[DFT (r2SCAN)] CuPd2Zn (P4/mmm): crystallographic density D_x = 10.51 g/cm3, energy relative to competing phases = 9 meV atom⁻¹, cohesive energy (E_coh) = 3.80 eV atom⁻¹, density of states at the Fermi level = 0.17 per eV per atom